compound; system; theory; remark; result
amorphous InGaZnO4 with 6.9 OH per nm²; "surface O atom (bonded to 2 Zn, and to Hf of the adsorbate; accepting an H bond from O; 1.7 Å below the adsorbate-free surface's top heavy atom) beside the adsorbed product of the step O-H* + O-Hf(NMe2)3* → (O)2Hf(NMe2)2* + HNMe2 (earlier: Hf(NMe2)4 binds at O-H and loses NMe2 as HNMe2), coverage 0.86 per nm²"; PBEsol ΔSCF on r²SCAN+rVV10 geometries; "its lab check passed, but had no case like this; one small patch, and a learned potential made the glass; the surface is metastable, as it has a lower form; the product may have lower forms"; "O 1s binding energy (referenced to the vacuum level of the adsorbate-free surface, calibrated to one measured line) 534.52 eV; O 1s core-level shift with respect to the substrate line -0.13 eV"
NH/TiN(111) (1 ML, bulk-continuation N sites); O atom (bonded to Ti of the surface) of adsorbed atomic O, 1.08 nm⁻² coverage; RPBE ΔSCF on r²SCAN+rVV10 geometries; "its lab check passed, but had no case like this; an idealized termination; a bond of the surface opens"; O 1s core-level binding energy (CLBE, Fermi-level reference, aligned to one measured peak) 529.05 eV
SiO2(101) (α-cristobalite, single SiOH: 4.9 nm⁻²); "O atom (in C5H5FeO3; bonded to O and C; one of 2 alike) of the adsorbed product of the step O-Fe(C5H5)* + O3 → O-Fe(C5H5O3)* (earlier: FeCp2 binds at O-H and loses Cp as CpH), 0.61 nm⁻² coverage"; PBEsol ΔSCF on r²SCAN+rVV10 geometries; "its lab check passed, but had no case like this; the product may have lower forms; less sure, as electrons probably drifted into a level that the hole pulls down"; "O 1s binding energy (referenced to the vacuum level of the adsorbate-free surface, calibrated to one measured line) 539.24 eV; O 1s core-level shift with respect to the substrate line 1.30 eV"
hydroxylated α-Al2O3(0001), with 15.3 bridging OH per nm²; "surface O atom (bonded to H and 2 Al, and to La of the adsorbate; donating 2 H bonds to O; 0.1 Å above the adsorbate-free surface's top heavy atom) beside intact adsorbed LaCp3, coverage 0.73 per nm²"; r²SCAN ΔSCF on r²SCAN+rVV10 geometries; its lab check passed, but had no case like this; "O 1s binding energy (referenced to the vacuum level of the adsorbate-free surface, calibrated to one measured line) 535.52 eV; O 1s core-level shift with respect to the substrate line 1.28 eV; ΔBE_initial(O 1s) vs. substrate peak 0.95 eV; final-state (screening) contribution to the O 1s binding energy shift from the substrate line 0.33 eV"
hydroxylated m-ZrO2(-111) surface with terminal OH, bridging OH and H2O coverages of 2.3, 2.3 and 2.3 nm⁻²; "surface O atom (bonded to Zr, and to Si of the adsorbate; accepting an H bond from O; 0.3 Å below the adsorbate-free surface's top heavy atom) beside the adsorbed product of the step O-H* + SiH3(NiPr2) → O-SiH3* + HNiPr2, 0.75 nm⁻² coverage"; r²SCAN ΔSCF on r²SCAN+rVV10 geometries; "its lab check passed, but had no case like this; the product may have lower forms"; "O 1s binding energy (referenced to the vacuum level of the adsorbate-free surface, calibrated to one measured line) 535.52 eV; O 1s core-level shift with respect to the substrate line 1.02 eV; ΔBE_initial(O 1s) vs. substrate peak 0.12 eV; final-state (screening) contribution to the O 1s binding energy shift from the substrate line 0.90 eV"
bare (111)-oriented platinum surface; "O atom (in OH; bonded to H, and to 2 Pt of the surface; donating an H bond to O) of reacted H2O2 (split into 2 × OH (on Pt)), 0.94 nm⁻² coverage"; r²SCAN ΔSCF on r²SCAN+rVV10 geometries; other products may be lower; O 1s core-level binding energy (CLBE, Fermi-level reference, aligned to one measured peak) 529.82 eV
F/AlN(0001) at θ = 0.75 F per surface Al; "O atom (bonded to H and C, and to Al of the surface; donating an H bond to F) of intact adsorbed EtOH, 1.00 nm⁻² coverage"; HSE06 ΔSCF on r²SCAN+rVV10 geometries; "its lab check passed, but had no case like this; the slab has an unscreened polarization field; the slab's own field lowers the top's lines by roughly 0.55 eV against the substrate's; a bond of the surface opens"; O 1s binding energy (referenced to the vacuum level of the adsorbate-free surface, calibrated to one measured line) 539.85 eV
OH-terminated m-HfO2(001) (7.6 bridging OH nm⁻²); "surface O atom (bonded to H and 2 Hf; donating an H bond to O; 0.3 Å below the adsorbate-free surface's top heavy atom) beside the adsorbed product of the step O-H* + O-HfCl3* → (O)2HfCl2* + HCl (earlier: HfCl4 binds at O-H and loses Cl as HCl), 0.95 nm⁻² coverage"; PBEsol ΔSCF on r²SCAN+rVV10 geometries; "its lab check passed, but had no case like this; the product may have lower forms"; "O 1s binding energy (referenced to the vacuum level of the adsorbate-free surface, calibrated to one measured line) 536.22 eV; O 1s core-level shift with respect to the substrate line 0.81 eV"
Mo(110)/m-HfO2(010)/Mo(110) (+5.6 O/nm²); "added O atom (bonded to 3 Hf at 2.07 to 2.11 Å; 3.8 Å into the monoclinic HfO2(010) from the electrode's outer plane) at interstitial O (3.8 Å into the monoclinic HfO2(010) from the electrode's outer plane) in a stack"; r²SCAN ΔSCF; "atoms' shifts narrowly missed their lab check; one small model of the interface; includes a wider rearrangement of the stack; atoms move off their sites; the oxide's binding energies are probably too high"; O 1s XPS peak position in binding energy (EF = 0, calibrated to one measured peak) 530.81 eV
bixbyite-phase In2O3(111) after hydroxylation, with 3.4 OH/nm² in bridging positions; "O atom (in HOZn; bonded to H and Zn; accepting an H bond from O) of the adsorbed product of the step O-ZnEt* + H2O → O-Zn(OH)* + C2H6 (earlier: ZnEt2 binds at O-H and loses Et as C2H6), 0.56 nm⁻² coverage"; r²SCAN ΔSCF on r²SCAN+rVV10 geometries; "its lab check passed, but had no case like this; the product may have lower forms"; "O 1s binding energy (referenced to the vacuum level of the adsorbate-free surface, calibrated to one measured line) 536.17 eV; O 1s core-level shift with respect to the substrate line 2.30 eV; ΔBE_initial(O 1s) vs. substrate peak 0.52 eV; final-state (screening) contribution to the O 1s binding energy shift from the substrate line 1.78 eV"
clean anatase TiO2(101) surface; "O atom (bonded to H and C, and to Ti of the surface; donating an H bond to O) of intact adsorbed acetylacetone (enol), 0.86 nm⁻² coverage"; r²SCAN ΔSCF on r²SCAN+rVV10 geometries; -; "O 1s binding energy (referenced to the vacuum level of the adsorbate-free surface, calibrated to one measured line) 539.29 eV; O 1s core-level shift with respect to the substrate line 3.71 eV; ΔBE_initial(O 1s) vs. substrate peak 1.95 eV; final-state (screening) contribution to the O 1s binding energy shift from the substrate line 1.76 eV"
clean NiSi(010) (Pnma setting, b the shortest axis); O atom (bonded to C, and to Si of the surface) of intact adsorbed HCHO, 0.89 nm⁻² coverage; PBEsol ΔSCF on r²SCAN+rVV10 geometries; "its lab check passed, but had no case like this; the thin slab distorts; the surface is metastable, as it has a lower form"; O 1s core-level binding energy (CLBE, Fermi-level reference, aligned to one measured peak) 531.21 eV
OH-terminated amorphous Ta2O5 (4.7 OH nm⁻²); "surface O atom (bonded to H and Ta, and to Ti of the adsorbate; donating an H bond to O; 1.2 Å below the adsorbate-free surface's top heavy atom) beside the adsorbed product of the step O-H* + TiCl4 → O-TiCl3* + HCl, 0.79 nm⁻² coverage"; PBEsol ΔSCF on r²SCAN+rVV10 geometries; "its lab check passed, but had no case like this; one small patch, and a learned potential made the glass; the surface is metastable, as it has a lower form; the product may have lower forms"; "O 1s binding energy (referenced to the vacuum level of the adsorbate-free surface, calibrated to one measured line) 536.10 eV; O 1s core-level shift with respect to the substrate line 0.76 eV"
clean GaN(10-10) surface; O atom (bonded to C, and to Ga of the surface) of intact adsorbed Mo(CO)6, 1.01 nm⁻² coverage; HSE06 ΔSCF on r²SCAN+rVV10 geometries; its lab check passed, but had no case like this; O 1s binding energy (referenced to the vacuum level of the adsorbate-free surface, calibrated to one measured line) 536.82 eV
bare hexagonal La2O3(0001); "surface O atom (bonded to 3 La, and to C of the adsorbate; 0.4 Å above the adsorbate-free surface's top heavy atom) beside intact adsorbed hexafluoroacetylacetone (enol), coverage 0.83 per nm²"; PBEsol ΔSCF on r²SCAN+rVV10 geometries; "its lab check passed, but had no case like this; a little less sure, as it converged slowly"; O 1s binding energy (referenced to the vacuum level of the adsorbate-free surface, calibrated to one measured line) 535.80 eV
hydroxylated β-Ga2O3(010), with 5.8 terminal OH and 5.8 bridging OH per nm²; "surface O atom (bonded to H and Ga, and to Ga of the adsorbate; 0.3 Å below the adsorbate-free surface's top heavy atom) beside the adsorbed product of the step O-GaMe2* + N2O → O-GaMe(OMe)* + N2 (earlier: GaMe3 binds at O-H and loses Me as CH4), coverage 0.73 per nm²"; HSE06 ΔSCF on r²SCAN+rVV10 geometries; "its lab check passed, but had no case like this; the product may have lower forms"; "O 1s binding energy (referenced to the vacuum level of the adsorbate-free surface, calibrated to one measured line) 537.91 eV; O 1s core-level shift with respect to the substrate line 2.15 eV"